DFT results

- Ba4BiAsO in #107, holes: r2SCAN with spin–orbit coupling (remark: The undoped crystal's own electrons and holes change the coefficient by 10 μV/K or more up to 10¹⁸ per cm³ at 600 K and up to 10¹⁹ at 900 K, and the second set's often at heavier doping and lower temperature too. Those values hang on the gap, and on giving electrons and holes the same relaxation time. r2SCAN usually makes a gap too narrow. HSE06 gives these bands a gap of 0.70 eV) Seebeck coefficient at 600 K (doping 1e+18 per cm³) 451 μV/K, Seebeck coefficient at 600 K (doping 1e+19 per cm³) 272 μV/K, Seebeck coefficient at 600 K (doping 1e+20 per cm³) 113 μV/K, Seebeck coefficient at 600 K (doping 1e+21 per cm³) 46 μV/K
- BaAgSF in #129, holes: HSE06 with spin–orbit coupling Seebeck coefficient at 600 K (doping 1e+18 per cm³) 690 μV/K, Seebeck coefficient at 600 K (doping 1e+19 per cm³) 491 μV/K, Seebeck coefficient at 600 K (doping 1e+20 per cm³) 293 μV/K, Seebeck coefficient at 600 K (doping 1e+21 per cm³) 100 μV/K
- PbAl2S4 in #66, holes: r2SCAN with spin–orbit coupling Seebeck coefficient at 600 K (doping 1e+18 per cm³) 721 μV/K, Seebeck coefficient at 600 K (doping 1e+19 per cm³) 523 μV/K, Seebeck coefficient at 600 K (doping 1e+20 per cm³) 326 μV/K, Seebeck coefficient at 600 K (doping 1e+21 per cm³) 144 μV/K
- bismuth scandate in #62, electrons: HSE06 with spin–orbit coupling Seebeck coefficient at 600 K (doping 1e+18 per cm³) -739 μV/K, Seebeck coefficient at 600 K (doping 1e+19 per cm³) -541 μV/K, Seebeck coefficient at 600 K (doping 1e+20 per cm³) -345 μV/K, Seebeck coefficient at 600 K (doping 1e+21 per cm³) -159 μV/K
- barium yttrium tantalate in #87, holes: HSE06 with spin–orbit coupling Seebeck coefficient at 600 K (doping 1e+18 per cm³) 829 μV/K, Seebeck coefficient at 600 K (doping 1e+19 per cm³) 631 μV/K, Seebeck coefficient at 600 K (doping 1e+20 per cm³) 433 μV/K, Seebeck coefficient at 600 K (doping 1e+21 per cm³) 235 μV/K
- VO2F in Pnma, holes: HSE06 with spin–orbit coupling Seebeck coefficient at 600 K (doping 1e+18 per cm³) 773 μV/K, Seebeck coefficient at 600 K (doping 1e+19 per cm³) 575 μV/K, Seebeck coefficient at 600 K (doping 1e+20 per cm³) 376 μV/K, Seebeck coefficient at 600 K (doping 1e+21 per cm³) 180 μV/K
- Dion–Jacobson CsNdTa2O7 in #123, electrons: HSE06 hybrid DFT Seebeck coefficient at 600 K (doping 1e+18 per cm³) -531 μV/K, Seebeck coefficient at 600 K (doping 1e+19 per cm³) -333 μV/K, Seebeck coefficient at 600 K (doping 1e+20 per cm³) -143 μV/K, Seebeck coefficient at 600 K (doping 1e+21 per cm³) -38 μV/K
- CaLaGaO4 in #62, electrons: HSE06 with spin–orbit coupling Seebeck coefficient at 600 K (doping 1e+18 per cm³) -485 μV/K, Seebeck coefficient at 600 K (doping 1e+19 per cm³) -290 μV/K, Seebeck coefficient at 600 K (doping 1e+20 per cm³) -119 μV/K
- 3R-molybdenum diselenide, holes: HSE06 with spin–orbit coupling Seebeck coefficient at 600 K (doping 1e+18 per cm³) 572 μV/K, Seebeck coefficient at 600 K (doping 1e+19 per cm³) 375 μV/K, Seebeck coefficient at 600 K (doping 1e+20 per cm³) 191 μV/K, Seebeck coefficient at 600 K (doping 1e+21 per cm³) 85 μV/K
- ScGaO3 in #15, holes: HSE06 with spin–orbit coupling Seebeck coefficient at 600 K (doping 1e+18 per cm³) 723 μV/K, Seebeck coefficient at 600 K (doping 1e+19 per cm³) 525 μV/K, Seebeck coefficient at 600 K (doping 1e+20 per cm³) 328 μV/K, Seebeck coefficient at 600 K (doping 1e+21 per cm³) 138 μV/K
- Ge4TeSe3 in #160, electrons: r2SCAN with spin–orbit coupling (remark: The undoped crystal's own electrons and holes change the coefficient by 10 μV/K or more up to 10¹⁸ per cm³ at 300 K, up to 10¹⁹ at 600 K and up to 10²⁰ at 900 K, and the second set's often at heavier doping and lower temperature too. Those values hang on the gap, and on giving electrons and holes the same relaxation time. r2SCAN usually makes a gap too narrow. HSE06 gives these bands a gap of 0.21 eV) Seebeck coefficient at 600 K (doping 1e+18 per cm³) -30 μV/K, Seebeck coefficient at 600 K (doping 1e+19 per cm³) -141 μV/K, Seebeck coefficient at 600 K (doping 1e+20 per cm³) -132 μV/K, Seebeck coefficient at 600 K (doping 1e+21 per cm³) -66 μV/K
- Ba3Ta2S8 in #10, holes: HSE06 with spin–orbit coupling Seebeck coefficient at 600 K (doping 1e+18 per cm³) 574 μV/K, Seebeck coefficient at 600 K (doping 1e+19 per cm³) 377 μV/K, Seebeck coefficient at 600 K (doping 1e+20 per cm³) 189 μV/K, Seebeck coefficient at 600 K (doping 1e+21 per cm³) 74 μV/K
- CdSnGeAsP in #1, holes: HSE06 with spin–orbit coupling Seebeck coefficient at 600 K (doping 1e+18 per cm³) -51 μV/K, Seebeck coefficient at 600 K (doping 1e+19 per cm³) 8 μV/K, Seebeck coefficient at 600 K (doping 1e+20 per cm³) 134 μV/K, Seebeck coefficient at 600 K (doping 1e+21 per cm³) 59 μV/K
- AgC3N2H6S in P-1, holes: r2SCAN with spin–orbit coupling Seebeck coefficient at 600 K (doping 1e+18 per cm³) 771 μV/K, Seebeck coefficient at 600 K (doping 1e+19 per cm³) 572 μV/K, Seebeck coefficient at 600 K (doping 1e+20 per cm³) 374 μV/K, Seebeck coefficient at 600 K (doping 1e+21 per cm³) 179 μV/K
- cubic perovskite RbMgF3 in Pm-3m, electrons: HSE06 with spin–orbit coupling Seebeck coefficient at 600 K (doping 1e+18 per cm³) -486 μV/K, Seebeck coefficient at 600 K (doping 1e+19 per cm³) -291 μV/K, Seebeck coefficient at 600 K (doping 1e+20 per cm³) -118 μV/K
- delafossite CuInO2 in R-3m, holes: HSE06 with spin–orbit coupling Seebeck coefficient at 600 K (doping 1e+18 per cm³) 822 μV/K, Seebeck coefficient at 600 K (doping 1e+19 per cm³) 624 μV/K, Seebeck coefficient at 600 K (doping 1e+20 per cm³) 426 μV/K, Seebeck coefficient at 600 K (doping 1e+21 per cm³) 228 μV/K
- AgZnPO4 in P21/c, holes: HSE06 with spin–orbit coupling Seebeck coefficient at 600 K (doping 1e+18 per cm³) 798 μV/K, Seebeck coefficient at 600 K (doping 1e+19 per cm³) 600 μV/K, Seebeck coefficient at 600 K (doping 1e+20 per cm³) 402 μV/K, Seebeck coefficient at 600 K (doping 1e+21 per cm³) 202 μV/K
- Pb2ZrTiO6 in P4mm, electrons: r2SCAN with spin–orbit coupling Seebeck coefficient at 600 K (doping 1e+18 per cm³) -597 μV/K, Seebeck coefficient at 600 K (doping 1e+19 per cm³) -404 μV/K, Seebeck coefficient at 600 K (doping 1e+20 per cm³) -243 μV/K, Seebeck coefficient at 600 K (doping 1e+21 per cm³) -107 μV/K
- C7H7CaNO6 in #15, holes: r2SCAN with spin–orbit coupling (remark: The holes are so heavy that they may hop rather than move in bands, which the calculation assumes) Seebeck coefficient at 600 K (doping 1e+18 per cm³) 799 μV/K, Seebeck coefficient at 600 K (doping 1e+19 per cm³) 601 μV/K, Seebeck coefficient at 600 K (doping 1e+20 per cm³) 402 μV/K, Seebeck coefficient at 600 K (doping 1e+21 per cm³) 204 μV/K
- vanadium diarsenide in #12, holes: HSE06 with spin–orbit coupling Seebeck coefficient at 600 K (doping 1e+18 per cm³) -34 μV/K, Seebeck coefficient at 600 K (doping 1e+19 per cm³) -33 μV/K, Seebeck coefficient at 600 K (doping 1e+20 per cm³) -21 μV/K, Seebeck coefficient at 600 K (doping 1e+21 per cm³) 60 μV/K
- In3GaO6 in #148, holes: HSE06 with spin–orbit coupling Seebeck coefficient at 600 K (doping 1e+18 per cm³) 814 μV/K, Seebeck coefficient at 600 K (doping 1e+19 per cm³) 616 μV/K, Seebeck coefficient at 600 K (doping 1e+20 per cm³) 417 μV/K, Seebeck coefficient at 600 K (doping 1e+21 per cm³) 218 μV/K
- Sb3AsS6 in Pmc21, electrons: r2SCAN with spin–orbit coupling (remark: The undoped crystal's own electrons and holes change the coefficient by 10 μV/K or more up to 10¹⁸ per cm³ at 900 K, and the second set's often at heavier doping and lower temperature too. Those values hang on the gap, and on giving electrons and holes the same relaxation time. r2SCAN usually makes a gap too narrow. HSE06 gives these bands a gap of 1.42 eV) Seebeck coefficient at 600 K (doping 1e+18 per cm³) -539 μV/K, Seebeck coefficient at 600 K (doping 1e+19 per cm³) -342 μV/K, Seebeck coefficient at 600 K (doping 1e+20 per cm³) -162 μV/K, Seebeck coefficient at 600 K (doping 1e+21 per cm³) -43 μV/K
- Be4Te3Se in P-4m2, electrons: HSE06 with spin–orbit coupling Seebeck coefficient at 600 K (doping 1e+18 per cm³) -530 μV/K, Seebeck coefficient at 600 K (doping 1e+19 per cm³) -336 μV/K, Seebeck coefficient at 600 K (doping 1e+20 per cm³) -169 μV/K, Seebeck coefficient at 600 K (doping 1e+21 per cm³) -59 μV/K
- CuSc5S8 in #216, electrons: r2SCAN with spin–orbit coupling (remark: The undoped crystal's own electrons and holes change the coefficient by 10 μV/K or more up to 10¹⁸ per cm³ at 900 K, and the second set's often at heavier doping and lower temperature too. Those values hang on the gap, and on giving electrons and holes the same relaxation time. r2SCAN usually makes a gap too narrow. HSE06 gives these bands a gap of 2.09 eV) Seebeck coefficient at 600 K (doping 1e+18 per cm³) -652 μV/K, Seebeck coefficient at 600 K (doping 1e+19 per cm³) -454 μV/K, Seebeck coefficient at 600 K (doping 1e+20 per cm³) -260 μV/K, Seebeck coefficient at 600 K (doping 1e+21 per cm³) -98 μV/K